Simulation summary

Calculations on a surface Ti atom (bonded to 5 N, and to C of the adsorbate; 0.1 Å below the adsorbate-free surface's top heavy atom) beside intact adsorbed GaEt3 on clean (100)-oriented TiN surface (coverage 0.86 per nm²) with r2SCAN+rVV10 yield a smallest bond length d(Ti–N) of 2.05 Å, a longest Ti–N bond of 2.18 Å and an interatomic distance of the Ti-C bond (substrate to adsorbate) of 2.72 Å.